First-principles data

r²SCAN run on intermetallic Hf₂Ni₄GaAl (#164) finished: electrons per atom (filled shells, Hf 5d) = 3.0, band centre from the Fermi level (filled shells, Hf 5d) = -2.55 eV, electrons per atom (filled shells, Ni 3d) = 8.8, band centre from the Fermi level (filled shells, Ni 3d) = -2.13 eV, electrons per atom (filled shells, Ga 4s) = 1.2, band centre from the Fermi level (filled shells, Ga 4s) = -7.28 eV
r²SCAN run on RbSb(AsO₄)₂ (#147) finished: electrons per atom (filled shells, As 4s) = 0.5, band centre from the valence band top (filled shells, As 4s) = -8.44 eV, electrons per atom (filled shells, As 4p) = 1.2, band centre from the valence band top (filled shells, As 4p) = -4.54 eV, electrons per atom (filled shells, O 2p) = 5.0, band centre from the valence band top (filled shells, O 2p) = -2.28 eV
r²SCAN run on intermetallic Y₂Pd₄Al₃ (#64) finished: electrons per atom (filled shells, Y 4d) = 1.9, band centre from the Fermi level (filled shells, Y 4d) = -2.61 eV, electrons per atom (filled shells, Pd 4d) = 9.3, band centre from the Fermi level (filled shells, Pd 4d) = -3.75 eV, electrons per atom (filled shells, Al 3p) = 2.3, band centre from the Fermi level (filled shells, Al 3p) = -3.12 eV
r²SCAN run on intermetallic BaMgRhIn₂ (#123) finished: electrons per atom (filled shells, Ba 5p) = 5.9, band centre from the Fermi level (filled shells, Ba 5p) = -14.20 eV, electrons per atom (filled shells, Rh 4d) = 8.6, band centre from the Fermi level (filled shells, Rh 4d) = -2.69 eV, electrons per atom (filled shells, In 5s) = 1.4, band centre from the Fermi level (filled shells, In 5s) = -5.58 eV